Be-Zr co-doped wurtzite GaN with 4.17% Be and 4.17% Zr on the cation sites, stress-free, one quasi-random Ga44Be2Zr2N48 cell by LDA (remark: not checked against measurements) -> kt^2 2.1 %